crystal & space group & theory & result \\
\hline
TiN$_{2}$O$_{6}$F$_{2}$ & P$\bar{3}$, no. 147 & rVV10 & elastic modulus C$_{33}$ 25.57 GPa; elastic modulus C$_{44}$ 26.80 GPa; VRH Poisson's ratio 0.153 \\
HfNbAg & P4/nmm, no. 129 & DFT (PBEsol) & elastic modulus C$_{33}$ 206.9 GPa; elastic modulus C$_{44}$ 60.82 GPa; VRH Poisson's ratio 0.325; polycrystalline P-wave velocity 4.411 km s⁻¹; polycrystalline transverse sound velocity 2.245 km s⁻¹; Debye temperature (elastic) 284.0 K \\
ScCuIn & P6$_{3}$/mmc, no. 194 & HSE06 hybrid DFT & elastic modulus C$_{33}$ 114.8 GPa; elastic modulus C$_{44}$ 49.55 GPa; VRH Poisson's ratio 0.253; polycrystalline P-wave velocity 4.779 km s⁻¹; polycrystalline transverse sound velocity 2.749 km s⁻¹; Debye temperature (elastic) 340.3 K \\
Ta$_{3}$Cr$_{2}$ & I4/mmm, no. 139 & DFT (PBEsol) & elastic modulus C$_{33}$ 353.7 GPa; elastic modulus C$_{44}$ 36.97 GPa; VRH Poisson's ratio 0.390; polycrystalline P-wave velocity 4.578 km s⁻¹; polycrystalline transverse sound velocity 1.942 km s⁻¹; Debye temperature (elastic) 264.9 K \\
ZrGaAl & P4/nmm & DFT (PBEsol) & elastic modulus C$_{33}$ 232.6 GPa; elastic modulus C$_{44}$ 39.66 GPa; ħω_p (directional average) 3.673 eV; ab-plane unscreened plasma frequency 3.486 eV; c-axis unscreened plasma energy 4.021 eV; direction-averaged ρλ 17.36 10⁻¹⁶ Ω m² \\
InB3P4 & P-4m2 & DFT (PBEsol) & elastic modulus C$_{33}$ 257.3 GPa; elastic modulus C$_{44}$ 91.89 GPa; VRH Poisson's ratio 0.239; H$_{V}$ (empirical estimate) 12.40 GPa; polycrystalline P-wave velocity 7.799 km s⁻¹; polycrystalline transverse sound velocity 4.566 km s⁻¹ \\
BaAl$_{2}$Te$_{4}$ & I422, no. 97 & DFT (PBEsol) & elastic modulus C$_{33}$ 63.28 GPa; elastic modulus C$_{44}$ 19.09 GPa; VRH Poisson's ratio 0.244; polycrystalline P-wave velocity 3.101 km s⁻¹; polycrystalline transverse sound velocity 1.805 km s⁻¹; Debye temperature (elastic) 184.1 K \\
Ag$_{2}$GeMoN$_{4}$ & I$\bar{4}$, no. 82 & DFT (PBEsol) & elastic modulus C$_{33}$ 184.5 GPa; elastic modulus C$_{44}$ 32.47 GPa; VRH Poisson's ratio 0.388; polycrystalline P-wave velocity 5.175 km s⁻¹; polycrystalline transverse sound velocity 2.213 km s⁻¹; Debye temperature (elastic) 314.1 K \\